Simulation summary

* B2Rh3Sr (space group P6/mmm): DFT-r2SCAN energy of formation -0.61 eV per atom
* Ag3Mg9Y (space group C2/m): DFT-r2SCAN energy of formation -0.14 eV per atom
* KNa3Ag2P2 (space group Pm): DFT-r2SCAN energy of formation -0.41 eV per atom
* IrNi (space group R-3m): DFT-r2SCAN energy of formation 0.02 eV per atom